Calculated properties

compound & space group & theory & remark & formation energy [eV/atom] \\
\hline
Zr2Ge & I4/mcm & BEEF-vdW & - & -0.72 \\
SrCa2Te3 & P-3m1 & r2SCAN meta-GGA & - & -1.96 \\
Rh3Al5 & Cmm2 & r2SCAN meta-GGA & - & -0.72 \\
AlMoTi₂ & P4/mmm & DFT (PBEsol) & - & -0.35 \\
potassium aluminium molybdate & P3̄m1 & HSE06 hybrid DFT & - & -2.28 \\
Al₂GaW & I4/mmm & OFR2 & - & -0.05 \\
ScHf3N4 & Cmmm & r2SCAN meta-GGA & - & -2.01 \\
Sr2AuBiO6 & C2/m & MACE-MPA-0+D3(BJ) (machine-learned potential) & - & -1.79 \\
GeNbTi & I4/mmm & DFT (PBEsol) & - & -0.57 \\
Al₅Ru & P4/mmm & HSE06 hybrid DFT & doubtful: it includes the strain energy of another functional's geometry & -0.29 \\
NaRhO2 & R3m & RPA@r²SCAN & - & -1.29 \\
GeSi₄Sn & I4̄m2 & DFT (PBEsol) & - & 0.09 \\